r2SCAN predicts that La5Ni2Te (space group I4/mcm) has a number of electrons in occupied 5d states per La atom of 2.3, a centre of gravity of the occupied La 5d states with respect to the Fermi energy of -1.71 eV, a number of electrons in occupied 4f states per La atom of 0.2, a centre of gravity of the occupied La 4f states with respect to the Fermi energy of -1.40 eV, a number of electrons in occupied 3d states per Ni atom of 8.8 and a centre of gravity of the occupied Ni 3d states with respect to the Fermi energy of -2.05 eV.
r2SCAN+rVV10 predicts that C13H10N2O (space group P21) has a number of electrons in occupied 2p states per C atom of 2.8, a centroid of the occupied C 2p PDOS (E_VBM = 0) of -5.21 eV, a number of electrons in occupied 1s states per H atom of 0.7, a centroid of the occupied H 1s PDOS (E_VBM = 0) of -6.54 eV, a number of electrons in occupied 2p states per O atom of 4.7 and a centroid of the occupied O 2p PDOS (E_VBM = 0) of -5.36 eV.
r2SCAN predicts that SrZr6O2F22 (space group P63mc) has a conduction-band effective mass of 42.00 m0.
r2SCAN predicts that Hf4Pd2In5 (space group P2/m) has a number of electrons in occupied 5p states per In atom of 2.2 and a centre of gravity of the occupied In 5p states with respect to the Fermi energy of -3.17 eV.
r2SCAN+rVV10 gives Ba2Cd3Bi4 (space group Cmce) a calculated fundamental gap including spin–orbit effects of 0.00 eV.
r2SCAN+rVV10 predicts that C12H14MoO3Si (space group P-1) has an EFG V_zz (Mo) of -1.62 ×10²¹ V/m², an EFG asymmetry (Mo) of 0.63, a size of the Mo NMR quadrupolar coupling C_Q of 0.861 MHz, a maximum molybdenum nuclear quadrupole resonance (NQR) frequency of 0.242 MHz, an EFG V_zz (Si) of 2.65 ×10²¹ V/m² and an EFG asymmetry (Si) of 0.11.
r2SCAN gives RbBaAlF6 (space group P-31c) a ΔE_f of -3.78 eV per atom.
r2SCAN predicts that CaPd4In6 (space group I-42m) has a size of the Pd NMR quadrupolar coupling C_Q of 71.8 MHz and a maximum palladium nuclear quadrupole resonance (NQR) frequency of 19.9 MHz.
r2SCAN gives Y2SiAs (space group Cmcm) an avg. Im ε_inter for λ from 800 to 2500 nm of 14.
r2SCAN gives Ca2La2N3 (space group C2/m) a stiffness matrix element C46 of 1.1 GPa.
r2SCAN+rVV10 gives CdI2-type ZrTe2 a reflectance at 450 nm of 25 %, a reflectance at 550 nm of 34 %, a reflectance at 633 nm of 49 % and a reflectance at 650 nm of 51 %.
r2SCAN gives YCu6Ga4 (space group P-6m2) a mean Y Bader volume of 15.9 Å3, a mean Cu Bader volume of 14.0 Å3 and a mean Ga Bader volume of 15.3 Å3.
r2SCAN predicts that La2Pt9In (space group Cmmm) has an imaginary part of the interband dielectric function at 0.5 eV of 72, an imaginary part of the interband dielectric function at 0.75 eV of 57, an imaginary part of the interband dielectric function at 1 eV of 45, an imaginary part of the interband dielectric function at 1.25 eV of 40, an imaginary part of the interband dielectric function at 1.5 eV of 31 and an imaginary part of the interband dielectric function at 2 eV of 26.
r2SCAN gives BiScWO6 (space group P-31c) a modulus of rigidity of 66.8 GPa, a modulus of elasticity of 173 GPa, a Poisson's ratio σ of 0.30, a ρ of 7.41 g/cm^3, a hydrostatic bulk modulus of 135 GPa and an elastic anisotropy index Aᵁ of 0.60.
HSE06 predicts that C12H14I2N2 (space group P21/c) has a calculated smallest direct gap of 1.96 eV, a calculated fundamental gap including spin–orbit effects of 1.73 eV and a calculated spin-orbit-corrected direct band-gap energy of 1.76 eV.
r2SCAN+rVV10 predicts that NaCaRuCl6 (space group P-31c) has an electron density-of-states effective mass of 12 m0, a conduction band effective density of states N_c at 300 K of 1.1e+21 cm^-3, an energy offset of the next same-spin conduction band of 0.00 eV, an effective mass of a hole (m*_h) of 14 m0, a valence-band density-of-states effective mass of 12 m0 and a hole effective density of states (Nv) at 300 K of 1e+21 cm^-3.